First-principles data

WC-type TaC, (11-20)-oriented surface, slab thickness = 10.6 Å
functional: DFT-PBE
electronic DOS in a window of about ±0.2 eV centered on the Fermi energy: 0.605 states/eV per atom

orthorhombic Pt2GeSi (Pmn2_1, #31), (100)-oriented surface, slab thickness = 5.4 Å
functional: PET-OMAD-S (machine-learned potential)
surface energy γ: 1.51 J/m²

monoclinic ReCoSi2 (P2_1, #4)
functional: DFT-PBEsol
unit-cell edge length a: 4.643 Å
b-axis length: 4.552 Å
c lattice constant: 4.656 Å
density ρ: 10.17 g/cm^3
average nearest-neighbor distance: 2.322 Å
cell angle beta (conventional cell): 90.51 °

CoNi4Al3Si2 (Amm2)
functional: BLYP
electronic DOS in a window of about ±0.4 eV centered on the Fermi energy: 0.411 states/eV per atom
spin polarisation of the electronic states near the Fermi level: -3.94 %
highest spin moment of any atom: 0.267 μ_B

HfSiO4 (F-43m), neutral Hf vacancy, 24-atom cell
functional: DFT-PBE
average outward relaxation of the first-neighbor shell around the defect: 0.143 Å
largest displacement of a host atom: 0.868 Å

monoclinic Ta2PdS6 (C2/m, #12)
functional: DFT (LDA)
electronic DOS in a window of about ±0.4 eV centered on the Fermi energy: 0.154 states/eV per atom

orthorhombic NbVO5 (Pmn2_1, #31)
functional: DFT-PBE
formation energy: -2.46 eV/atom

Si2SnGe (P-4m2), Ga substituting for Ge, 1 in 8
functional: DFT-r2SCAN
unit-cell edge length a: 4.079 Å
c lattice constant: 5.808 Å
⟨dNN⟩ (dopant site, 4-fold coordination): 2.433 Å
change in average atomic volume: 0.003 %

monoclinic Al12SbP3As8 (Cm, #8)
functional: DFT-PBE
mean P–neighbor distance (4 nearest neighbors): 2.407 Å
mean Sb–neighbor distance (4 nearest neighbors): 2.629 Å

In2GaAl2As5 (Cm)
functional: vdW-DF-cx
calculated energy of the lowest unoccupied state relative to the highest occupied state: 0.025 eV

trigonal Ta2NbN3 (P3, #143), Bi substitutional on Nb (Bi_{Nb}) (3-fold site), substituted fraction x = 1/6
functional: DFT-PBEsol
electronic DOS in a window of about ±0.4 eV centered on the Fermi energy: 0.137 states/eV per atom

monoclinic InGaN2 (Cm, #8), Si substitutional on Ga (Si_{Ga}) (site 2 of 3), substituted fraction x = 1/9
functional: DFT-PBEsol
ΔE_sub: -0.72 eV

monoclinic GaAl (Cm, #8), (010)-oriented surface, slab thickness = 5.9 Å
functional: MACE-MPA-0 (machine-learned potential)
surface energy γ: 0.64 J/m²

orthorhombic Sn2PbSi (Pmm2, #25)
functional: DFT-PBEsol
unit-cell edge length a: 4.446 Å
b-axis length: 4.499 Å
c lattice constant: 6.388 Å

spinel Y2CdSe4
functional: HSE06@PBE
calculated bandgap: 1.50 eV

ZrO2 (Pnma), (010) surface, 8.0 Å film
functional: DFT-r2SCAN
electron affinity χ: 2.50 eV
experiment: ZrO2 (phase not stated): electron affinity 2.4 eV